Computed values

## ZrTiCSe in P-6m2
DFT-r2SCAN results
permittivity at 633 nm (ε1): 1.9
permittivity at 633 nm (ε2): 10